DFT results

Q: What does r2SCAN give for electron self-trapping in rhombohedral Sc6MoO12 (R-3)?
A: The self-trapping energy is 0.73 eV, the trap level below the conduction band edge is 1.55 eV and the structural distortion energy ΔE_dist is 0.82 eV.

Q: What does r²SCAN+rVV10 give for electron self-trapping in orthorhombic Ba2ZnSb2 (Ibam) (remark: no self-trapped carrier was found)?
A: The self-trapping energy is 0.00 eV.

Q: What does r2SCAN give for electron self-trapping in triclinic SrGeO3 (P-1)?
A: The self-trapping energy is 0.40 eV, the trap level below the conduction band edge is 2.77 eV and the structural distortion energy ΔE_dist is 2.37 eV.

Task: estimate the r2SCAN result for a self-trapped hole in Ba2Si5N8 (Pmn21).
Answer: self-trapping energy 0.42 eV, level energy relative to the VBM (E − E_VBM) 1.24 eV and structural distortion energy ΔE_dist 0.82 eV

Q: What does r2SCAN give for a self-trapped hole in HfV2O7 (Pa-3)?
A: The self-trapping energy is 0.54 eV, the level energy relative to the VBM (E − E_VBM) is 1.34 eV, the structural distortion energy ΔE_dist is 0.80 eV and the hopping energy barrier E_hop is 0.17 eV.

Task: estimate the r2SCAN result for electron self-trapping in orthorhombic Sr2Bi2O7 (Imma) (remark: no self-trapped carrier was found).
Answer: self-trapping energy 0.00 eV

Task: estimate the r2SCAN result for electron self-trapping in monoclinic SrV2O6 (C2/m) (remark: The perfect crystal gains by a distortion that a defect or a carrier set off in another calculation, so it is probably unstable at 0 K, and these numbers are for the undistorted form).
Answer: self-trapping energy 0.62 eV, trap level below the conduction band edge 1.46 eV, structural distortion energy ΔE_dist 0.84 eV and hopping energy barrier E_hop 0.17 eV

Task: estimate the r2SCAN result for a self-trapped electron in Ba2ScO3F (I4mm) (remark: no self-trapped carrier was found).
Answer: self-trapping energy 0.00 eV

Task: estimate the r2SCAN result for electron self-trapping in trigonal SrZn2As2 (P-3m1) (remark: no self-trapped carrier was found).
Answer: self-trapping energy 0.00 eV

Task: estimate the r²SCAN+rVV10 result for a self-trapped hole (STH) in r-BS (R-3m) (remark: no self-trapped carrier was found).
Answer: self-trapping energy 0.00 eV

Q: What does r²SCAN+rVV10 give for electron self-trapping in monoclinic CuMgInTe3 (Cm) (remark: no self-trapped carrier was found)?
A: The self-trapping energy is 0.00 eV.

Q: What does r2SCAN give for electron self-trapping in orthorhombic CaF2 (Pnma)?
A: The self-trapping energy is 0.62 eV, the trap level below the conduction band edge is 2.45 eV, the structural distortion energy ΔE_dist is 1.83 eV and the hopping energy barrier E_hop is 0.10 eV.